HSE06 on r2SCAN+rVV10 geometries gives a free-standing Hf₀.₅Zr₀.₅O₂ slab (parent phase: polar orthorhombic Pca21, orientation: (001), cation layers: 6) ([001] polar axis, layer-by-layer Hf/Zr ordering, H₂O adsorption on both faces (3 per face per 26 Å²), faces assigned by as-cut polarity) (remark: not checked against measurements; the film left that phase as it relaxed, and what it became depends on the search; some molecules are loosely bound and turn easily; sensitive to the arrangement of H) an E_vac(P+ face) − E_vac(P− face) of 0.87 eV.